molecular H2 at an interstitial site in a-InGaZnO4 by r2SCAN (remark: a learned potential made the glass; not checked against measurements) => standard deviation σ over sites neighbouring voids of the smallest energy barrier for H2 to reach another site in one jump in the 0 charge state 0.31 eV
interstitial O2 in amorphous InGaZnO_x (In:Ga:Zn = 1:2:1) by r2SCAN (remark: a learned potential made the glass; not checked against measurements; it may sooner change its charge at most sites; a lower hop is often missed; one hop doesn't show how mobile it is; the sites that gave a value needn't be typical) => standard deviation σ over sites neighbouring voids of the smallest energy barrier for O2 to reach another site in one jump in the 0 charge state 0.93 eV
interstitial N2 molecule in a-InGaO with In:Ga = 1:2 by DD-PBE0 (remark: a learned potential made the glass; not checked against measurements; a lower hop is often missed; one hop doesn't show how mobile it is) => standard deviation σ over sites neighbouring voids of the smallest energy barrier for N2 to reach another site in one jump in the 0 charge state 0.72 eV
an interstitial N2 molecule in amorphous In-Ga-Zn oxide (In:Ga:Zn = 3:2:1) by HSE06 (remark: a learned potential made the glass; not checked against measurements; a lower hop is often missed; one hop doesn't show how mobile it is) => standard deviation σ over sites neighbouring voids of the smallest energy barrier for N2 to reach another site in one jump in the 0 charge state 0.84 eV
interstitial O2 molecule in a-GaZnO with Ga:Zn = 1:5 by DD-PBE0 (remark: a learned potential made the glass; not checked against measurements; it may sooner change its charge at most sites; a lower hop is often missed; one hop doesn't show how mobile it is) => standard deviation σ over sites neighbouring voids of the smallest energy barrier for O2 to reach another site in one jump in the 0 charge state 0.49 eV